Q: What does r²SCAN+SOC give for AuIn₂ (I4/mcm, tetragonal)?
A: The density of states within about 0.4 eV of the Fermi energy is 0.343 states/eV per atom.

Q: What does HSEsol give for a (112̄0)-oriented film of ordered Hg₀.₅Zn₀.₅S (thickness: approx. 8 Å, indexing: ordered cell, substitution: Te for outermost S)?
A: The E_vac − E_VBM is 6.02 eV.

Q: What does HSE12 give for a (010)-oriented NaC surface (Immm, orthorhombic) (13.5 Å thin film)?
A: The E_vac − E_VBM is 6.33 eV.

Task: estimate the HSE06 hybrid DFT result for ordered Zr₀.₅Ti₀.₅As (P6₃mc, hexagonal).
Answer: computed VBM–CBM gap 0.00 eV

Task: estimate the PET-MAD-S 1.6 (machine-learned potential) result for Hf₅Si₄ (P4₁2₁2, tetragonal).
Answer: E_form -0.85 eV/atom

Q: What does GW (G0W0 from r²SCAN) give for Ga₂Al₅As₇ (R3m, rhombohedral)?
A: The computed widest band gap in the vicinity of the Fermi level is 1.845 eV and the computed E_LUMO − E_HOMO is 1.845 eV.

Q: What does DFT-LDA give for a (101)-oriented Sr₄IrAu surface (P4/mmm, tetragonal) (12.7 Å thin film)?
A: The density of states within about 0.2 eV of the Fermi energy is 0.423 states/eV per atom.

Q: What does r²SCAN+D3(BJ) give for a (112̄0)-oriented GeC surface (P6̄m2, hexagonal) (8.0 Å thin film)?
A: The electron work function is 4.94 eV.

Task: estimate the optB88-vdW result for MoWCoNi₂Si₄ (Cm, monoclinic) (remark: doubtful: it includes the strain energy of another functional's geometry).
Answer: E_form -0.05 eV/atom

Q: What does HISS give for ordered Mg₀.₂Cd₀.₈O (I4/mmm, tetragonal)?
A: The computed VBM–CBM gap is 2.07 eV.

Q: What does DFT (PBEsol) give for Fe replacing Pt (Fe_Pt) (next to 12 Pt) in CrPt₇ (Fm3̄m, cubic) (x_Fe = 14.3%)?
A: The density of states within about 0.4 eV of the Fermi energy is 1.039 states/eV per atom, the spin polarisation near the Fermi level is 9.14 %, the total magnetic moment per cell is 7.145 Bohr magnetons and the maximum site-projected spin moment is 3.328 Bohr magnetons.

Q: What does DFT-LDA give for TiTa3Nb2Ge3 (R3)?
A: The density of states within about 0.4 eV of the Fermi energy is 0.580 states/eV per atom.

Q: What does DFT (PBEsol) give for a neutral vacancy on the Se sublattice (V_Se) (site 4 of 5) in Be₂Zn₃Se₅ (R3m, rhombohedral) (40-atom supercell, referenced to the pure elements)?
A: The E_f is 5.00 eV.

Task: estimate the HSE03 result for a (100)-oriented KCaAs surface (P4/nmm, tetragonal) (7.6 Å thin film).
Answer: E_vac − E_VBM 3.71 eV

Task: estimate the r2SCAN meta-GGA result for the (010) surface of K2PbSeTe (P21/m) (9.0 Å film).
Answer: conduction band minimum below the vacuum level 1.82 eV

Task: estimate the PET-OMat-S (machine-learned potential) result for RhCo (P-3m1).
Answer: elastic tensor component C44 97.44 GPa, ν_VRH 0.272, speed of sound (longitudinal, polycrystalline) 5.907 km s⁻¹, polycrystalline shear wave velocity 3.306 km s⁻¹ and Debye temperature (elastic) 469.6 K

Task: estimate the DFT (PBEsol) result for a (110)-oriented Ni₃Fe surface (P4/mmm, tetragonal) (3.5 Å thin film).
Answer: net magnetization 1.27 μB per atom

Task: estimate the HSE06 hybrid DFT result for Fe₃Al₅ (P4/mmm, tetragonal).
Answer: density of states within about 0.4 eV of the Fermi energy 0.215 states/eV per atom

Task: estimate the DFT (PBEsol) result for Pb replacing Bi (Pb_Bi) in Ca₂BiAs (P4/mmm, tetragonal) (site fraction 1/8).
Answer: energy of substitution 0.38 eV

Task: estimate the HSE06 hybrid DFT result for Hf substituting for Yb (20-fold site) in YbCuAl2 (C2/m) (1 in 9) (remark: doubtful: it includes the strain energy of another functional's geometry).
Answer: energy of substitution 0.88 eV

Task: estimate the HSE06 hybrid DFT result for Cd replacing Ge (Cd_Ge) (next to 6 Pd and 3 Ti) in TiPdGe (P6̄2m, hexagonal) (site fraction 1/9) (remark: doubtful: the average over energy may be far from the value at the Fermi level itself, and can even change the other way).
Answer: density of states within about 0.4 eV of the Fermi energy 0.432 states/eV per atom

Q: What does MS0 give for Ca₅Bi₂O₂ (P4/mmm, tetragonal)?
A: The average volume per atom is 24.5 Å^3/atom.

Task: estimate the HSE06 hybrid DFT result for a neutral vacancy on the In sublattice (V_In) (site 1 of 3) in Y₂AuIn₈ (P4/mmm, tetragonal) (33-atom supercell).
Answer: density of states within about 0.4 eV of the Fermi energy 0.344 states/eV per atom

Task: estimate the DFT (PBEsol) result for a (010)-oriented TiTaW₂ surface (Imm2, orthorhombic) (4.5 Å thin film).
Answer: density of states within about 0.2 eV of the Fermi energy 1.255 states/eV per atom